Computed values

We ran r²SCAN ΔSCF on r²SCAN+rVV10 geometries on a surface N atom (bonded to 2 H and Al, and to Al of the adsorbate; donating 2 H bonds to N; level with the adsorbate-free surface's top heavy atom) beside the adsorbed product of the step N-H* + AlMe2Cl → N-AlMeCl* + CH4 on AlN(10-10), with one NH2 on each top Al and one H on each top N (coverage 1.08 per nm²) (remark: its lab check passed, but had no case like this; the product may have lower forms) and found that its N 1s BE (vs. E<sub>vac</sub> of the adsorbate-free surface, one-point calibration to experiment) is 402.77 eV, its N 1s core-level shift with respect to the substrate line is 1.90 eV, its initial-state term of ΔE<sub>B</sub>(N 1s) relative to the substrate line is 0.87 eV and its core-hole screening contribution to the N 1s BE shift relative to the substrate signal is 1.03 eV. When one impact of a neutral 75 eV Ar atom on bare Si(100)-p(2×2) surface with asymmetric dimers (incident along the normal, aimed at a point 0.1 Å from the highest Si atom, on a line that passes 0.10 Å from Si at the top and 1.82 Å from Si 1.4 Å below the top, slab at 0 K, depths below the host's highest atom, negative above it) is calculated with r²SCAN molecular dynamics (remark: one trajectory, not a mean), the kinetic energy carried by the projectile 0.7 fs into the trajectory is 74.99 eV, the kinetic energy carried by the projectile 4.1 fs into the trajectory is 74.81 eV, the kinetic energy carried by the projectile 7.5 fs into the trajectory is 73.90 eV, the kinetic energy carried by the projectile 11 fs into the trajectory is 70.91 eV, the kinetic energy carried by the projectile 14.7 fs into the trajectory is 46.03 eV and the kinetic energy carried by the projectile 16.4 fs into the trajectory is 21.25 eV. When hydroxylated β-Ga<sub>2</sub>O<sub>3</sub>(010) (5.8 terminal and 5.8 bridging OH/nm²) after adsorption of 0.7 HF/nm² (1.37 nm² cell) is calculated with r²SCAN+rVV10, the no. of broken back bonds (whole cell) is 0.0. When gaseous Mo(EtCp)(CO)⁺ (triplet, cation of: carbonyl(ethylcyclopentadienyl)molybdenum) is calculated with B2GP-PLYP-D3(BJ)//ωB97X-D3(BJ) (remark: the singlet is spin-contaminated, so the true gap may differ much), the S–T gap E<sub>singlet</sub> − E<sub>triplet</sub> (without ZPVE) is 0.30 eV. When Al(N(CH<sub>3</sub>)<sub>2</sub>)(acac)* decomposition to Al(N(CH<sub>3</sub>)<sub>2</sub>)* + acac* over Al<sub>3</sub>Sc(111) (Al/Sc-terminated) (acac: acetylacetonate) is calculated with harmonic transition-state theory on optB88-vdW//rev-vdW-DF2 (remark: the same calculation in rev-vdW-DF2 missed its lab check on barriers; DFT didn't follow the whole path), the log10 of the forward rate coefficient in s⁻¹ at 200 °C is 3.7, the log10 of the forward rate coefficient in s⁻¹ at 300 °C is 5.4, the log10 of the forward rate coefficient in s⁻¹ at 400 °C is 6.6 and the log10 of the backward rate constant in site⁻¹ s⁻¹ at 300 °C and unit coverages is 7.8. When gaseous SiCl(OMe) (name: chloro(methoxo)silicon) is calculated with PBE0-D3(BJ)//ωB97X-D3(BJ) (remark: not checked against measurements), the vertical ionization potential is 9.62 eV, the adiabatic ionization energy is 8.99 eV, the EA (adiabatic) is 0.55 eV and the vertical detachment energy (VDE) of the anion is 1.01 eV. When the reaction [C5H7O2]* + Hf(NMe2)4 → NMe2* + [C5H7O2]Hf(NMe2)3* (Hf(NMe2)4 = tetrakis(dimethylamido)hafnium) at a full inhibitor layer of acetylacetone (enol) (bound by Hacac → C5H7O2* + ½ H2; 3.3 per nm²) on clean Mo(110) (1.54 nm² cell, gas at 10 Pa) is calculated with transition-state theory on rev-vdW-DF2//r²SCAN+rVV10 (remark: not checked against measurements; a higher saddle may lie on the way; an unconfirmed saddle; the product can fall back, so it assumes a further step that takes 1 s; with estimated vibrations), the log10 of the net rate per site in s⁻¹ at 150 °C, for this reaction in the absence of competing ones is -34.7, the log10 of the net rate per site in s⁻¹ at 250 °C, for this reaction in the absence of competing ones is -31.1 and the log10 of the net rate per site in s⁻¹ at 350 °C, for this reaction in the absence of competing ones is -29.1. We ran r²SCAN+rVV10 on Ta(110) with Al in a quarter of its top layer (remark: the added element's arrangement is assumed) and found that its work function Φ is 4.56 eV. When the (N<sub>O</sub> + H<sub>i</sub>) complex in cubic yttrium sesquioxide (Ia-3) (in its lowest form at each charge) is calculated with HSE06 (remark: the pair may not be bound; the supercell may bias an open shell's anisotropy; not checked against measurements), the thermodynamic transition level ε(+3/0) relative to the valence band maximum at a hydrostatic volumetric strain of -1.5% is 1.224 eV, the thermodynamic transition level ε(+3/0) relative to the valence band maximum at a hydrostatic volumetric strain of +1.5% is 1.285 eV, the thermodynamic transition level +3/0 above the valence band edge for -2% biaxial strain on (001), in the most stable defect orientation is 1.237 eV, the thermodynamic transition level +3/0 above the valence band edge for +2% biaxial strain on (001), in the most stable defect orientation is 1.296 eV, the (+3/0) charge transition level above the VBM at -1% strain under uniaxial stress along [110], most favorable defect orientation is 1.254 eV and the (+3/0) charge transition level above the VBM at +1% strain under uniaxial stress along [110], most favorable defect orientation is 1.264 eV. When the Si(OSiH<sub>3</sub>)(SiH<sub>3</sub>)(OH)–SiH<sub>3</sub> molecule in water (before any attack on the bond shown by the dash) is calculated with B3LYP-D4/C-PCM, the distance between the central Si and the leaving Si is 2.353 Å. When an O atom (bonded to 1 Ga and 2 Zn; 3.26 Å from the defect) at an O vacancy holding one H (charge -1; as H on metal; the missing O was bonded to 1 In, 1 Ga and 1 Zn; nearest metals In at 2.0 Å, Zn at 2.0 Å, Ga at 2.0 Å, Ga at 3.0 Å and Zn at 3.7 Å) in underdense amorphous InGaZnO<sub>4</sub> of density 4.75 g/cm³ is calculated with r²SCAN (remark: not checked against measurements; a learned potential made the glass; it may ionize in a larger cell; metals trap two of the electrons, and in HSE06 such forms are almost never as stable as charge +1; without the cell's charged background, about 0.2 eV higher per unit of positive charge; with the core hole its sign may differ), the ΔE<sub>B</sub>(O 1s, initial state) with respect to the pristine-film O average is -0.15 eV and the O 1s binding energy shift in the initial-state approximation, relative to the same atom without the defect is 0.03 eV. We ran r²SCAN on interstitial Si in 4H-SiC (P63mc) (net spin 1 μB at charge +3 and 0 μB at charge +2) (remark: one charge is never the lowest (negative U); such values missed their lab check) and found that its PL FWHM (0 K, electron capture, initial charge +3) is 0.38 eV.